| crystal | symmetry | system | theory | remark | result |
|---|---|---|---|---|---|
| orthorhombic HfO2 | Pca21 | C at the O position, 4-fold Hf-coordinated O site, mean distance 2.18 Å, total magnetic moment 0 μB for q = +6 and 1 μB for q = +5, metastable configuration for q = +5 | DD-r2SCAN + one-dimensional multiphonon theory with HSE06 coupling | it has rearranged away from the named sites; one charge is never the lowest (negative U); an unsure charge correction; a lower structure may be missing; from an extrapolated curve; other routes probably dominate; such values missed their lab check badly, and real capture can be far faster | σn (direct multiphonon, 300 K, q = +6) 6.4e-17 cm² |
| anatase TiO2 | I41/amd | Zn at the Ti position, spin-polarized, total moment 2 μB at charge state +2 and 1 μB at charge state +1 | HISS + one-dimensional multiphonon theory with HSE06 coupling | the same atoms are lower as another defect; the host also self-traps holes; from an extrapolated curve; such values missed their lab check badly, and real capture can be far faster | direct NMP hole capture cross section, 300 K, charge state +1 1.3e-15 cm² |
| wurtzite GaN | P63mc | In on Ga's site next to interstitial H, net spin 1 μB at charge 0 and 0 μB at charge -1, in a metastable form at charge 0 | r2SCAN + one-dimensional multiphonon theory with HSE06 coupling | one charge is never the lowest (negative U); the pair isn't bound at some charges; such values missed their lab check badly, and real capture can be far faster | σn (direct multiphonon, 300 K, q = 0) 4.7e-14 cm² |